Calculated properties

Q: What does DFT (r2SCAN) give for the Ag-Al compound Ag6Al in C2/m, #12?
A: The lattice parameter along the a axis is 9.056 Å, the unit cell dimension b is 4.117 Å, the c is 6.425 Å, the crystal density is 9.445 g/cm3, the nearest-neighbor distance averaged over all atoms is 2.835 Å and the lattice angle β of the conventional cell is 98.31 °.

Task: estimate the MACE-MPA-0 (machine-learned potential) result for the (100) face of Hf-Au compound HfAu5 in C2/m, #12 (8.8 Å film).
Answer: E_surf 0.90 J m-2

Q: What does mTASK give for the (010) face of PbS2 (lead sulfide) in Pnnm, #58 (10.5 Å film)?
A: The valence band maximum below the vacuum level is 4.06 eV.

Q: What does DFT (r2SCAN) give for a neutral As-on-Co antisite in LaCoAs2 in P4/nmm (32-atom cell)?
A: The average outward relaxation of the first-neighbor shell around the defect is 0.336 Å and the largest displacement of a host atom is 0.363 Å.

Q: What does DFT (PBEsol) give for a neutral F interstitial in Co2As2O7 in P1 (33-atom cell) (remark: not the ground state)?
A: The largest displacement of a host atom is 0.448 Å.

Task: estimate the HSEsol result for the (10-10) face of GaAl2As3 (gallium aluminum arsenide) in P6_3mc, #186 (3.5 Å film).
Answer: electron affinity (EA) 3.14 eV

Q: What does hybrid DFT (HSE06) give for Ga substituting for Hg (site 3 of 3) in Hg3Zn3SeTe5 in Pm (1 in 6)?
A: The calculated width of the largest electronic gap close to EF is 0.722 eV and the calculated HOMO-LUMO energy gap ΔEHL is 0.000 eV.

Task: estimate the optPBE-vdW result for Ta4Co3IrGe4 (tantalum cobalt iridium germanide) in R3m, #160 (remark: doubtful: it includes the strain energy of another functional's geometry).
Answer: ΔH_mix relative to TaCoGe (P-43m) and TaIrGe (P-43m) 12.99 meV per atom

Q: What does hybrid DFT (HSE06) give for an ultrathin sheet of In2S3 (indium sulfide)?
A: The valence band maximum below the vacuum level is 7.45 eV.

Task: estimate the HSE06+D3(BJ) result for an ultrathin sheet of Nb2WMo2S10 (niobium tungsten molybdenum sulfide) in Cm, #8 (2 layers).
Answer: DOS within ~0.2 eV of EF 0.233 states/eV per atom

Q: What does PBEsol+SOC give for the (11-20) face of CsPrS2 (cesium praseodymium sulfide) in R-3m, #166 (8.4 Å film)?
A: The net magnetic moment μ is 0.49 μB per atom.

Q: What does HSEsol give for a Sn atom occupying a Si lattice site (site 1 of 2) in Nb3WSi2C6 in P3m1, #156 (1 in 6) (remark: doubtful: the cell isn't fully relaxed)?
A: The DOS within ~0.4 eV of EF is 0.289 states/eV per atom.

Q: What does vdW-DF3-opt2 give for the (100) face of Zr4Zn2S (zirconium zinc sulfide) in C2/m, #12 (8.9 Å film)?
A: The DOS within ~0.2 eV of EF is 1.159 states/eV per atom.

Task: estimate the DFT (r2SCAN) result for BiVO4 (bismuth vanadium oxide) in Pbcn, #60.
Answer: enthalpy of formation -2.11 eV atom⁻¹

Q: What does r2SCAN-L give for TiIrAl5 in P4/mmm?
A: The DOS within ~0.4 eV of EF is 0.419 states/eV per atom.

Task: estimate the DFT (LDA) result for a S atom occupying an O lattice site (site 3 of 4) in hexagonal YGaO3 in P6_3cm, #185 (1 in 18) (remark: doubtful: it includes the strain energy of another functional's geometry).
Answer: ΔE_sub 4.08 eV

Q: What does PBEsol+DMFT give for a Pd atom occupying a Co lattice site in Zr-Co-Ni-Sn compound ZrCoNiSn in F-43m, #216 (1 in 8)?
A: The max. long-lived d moment (PM state) is 0.574 Bohr magnetons and the largest unscreened (instantaneous) d-shell local moment is 1.472 Bohr magnetons.

Task: estimate the DFT (PBEsol) result for a neutral missing B atom in YPt6B2 (yttrium platinum boride) in P6/mmm, #191 (54-atom cell).
Answer: DOS within ~0.4 eV of EF 0.335 states/eV per atom

Task: estimate the DFT (r2SCAN) result for the (110) surface of MoNiAu2 in P4mm (5.8 Å film).
Answer: calculated energy gap 0.00 eV

Q: What does DFT (r2SCAN) give for the (100) face of Rh-Al compound RhAl8 in I4/mmm, #139 (4.2 Å film)?
A: The nearest-neighbor distance averaged over all atoms is 2.720 Å, the slab thickness between the outermost nuclei is 2.814 Å and the minimum nearest-neighbour distance is 2.656 Å.

Task: estimate the r2SCAN+D3(BJ) result for the (100) surface of Ru3RhAl4 in I4/mmm (10.5 Å film).
Answer: calculated energy gap 0.00 eV

Q: What does hybrid DFT (HSE06) give for CrBO4(100) in I-4, #82 (4.6 Å film)?
A: The valence band maximum below the vacuum level is 8.68 eV.

Task: estimate the DFT (PBEsol) result for CuAgSb2S4 in Pmn2_1, #31.
Answer: enthalpy of formation -0.24 eV atom⁻¹

Task: estimate the DFT (LDA) result for an ultrathin sheet of Mo2SSe2Te in Cm, #8 (2 layers) (remark: doubtful).
Answer: valence band maximum below the vacuum level 5.35 eV